DFT results

Crystal; Space group; Theory; Conduction-band effective mass [mₑ]
CsLiPdF6; P312; r²SCAN; 14.00
bixbyite-type promethium oxide; -; r²SCAN; 0.56
Sr8Sb5Br; I-4; r2SCAN+rVV10; 0.40
C₁₅H₁₄N₂O₂; P1̄; r2SCAN+rVV10; 4.10
TlCaUCl₆; P3̄1c; r2SCAN+U; 3.80
RbLiHfO3; Cmcm; r²SCAN; 0.86
AgCoRuF6; P-31c; r2SCAN+U; 17.00
KIF₆ (potassium hexafluoroiodate); R3̄; r²SCAN; 3.70
NaTlSr₂Br₆; R3; r2SCAN+rVV10; 0.98
Pr₂Br₅; P2₁/m; r2SCAN+rVV10; 1.90
La4Ti3O12; P-1; r²SCAN; 12.00
K₂Ni₃F₈; C2/m; r2SCAN+U; 18.00
C₂₀H₁₂ClO₂PS; P1̄; r2SCAN+rVV10; 8.20
ZrTe₂S₆; C2/m; r2SCAN+rVV10; 0.53
Ba₂HgZnO₂Se₂; P3m1; r²SCAN; 0.22
Ag₂SnSe₂S; Cmc2₁; r2SCAN+rVV10; 0.08
MgCdMnF6; P-31c; r2SCAN+U; 0.55
Hg₂P₃Cl; C2/c; r²SCAN; 0.38
C10H15AuClOP; P-1; r2SCAN+rVV10; 7.40
Na8ZrP4; Fd-3m; r²SCAN; 1.00
Ba₈Ti₃Nb₄O₂₄; P3m1; r²SCAN; 1.60
Pb₂UO₅; C2/c; r²SCAN; 35.00
C₁₀H₂₄Br₆Ga₂P₂; P1̄; r2SCAN+rVV10; 1.50
LiYRuH6; F-43m; r²SCAN; 0.67
Cs₄AlSbCl₁₂; P4/mmm; r2SCAN+rVV10; 1.50
Rb₂PdI₄; P4/mmm; r2SCAN+rVV10; 0.66
C₆H₃OP; Pnma; r2SCAN+rVV10; 1.10
Ra₂CeNbO₆; C2/m; r2SCAN+U; 0.79
C₁₈H₃₀N₄S₂; P1̄; r2SCAN+rVV10; 2.20
K₅HCl₄; R3̄m; r2SCAN+rVV10; 0.48
NaLuZn₂F₈; I422; r²SCAN; 0.56
RuAl3; P42/mnm; r²SCAN; 0.78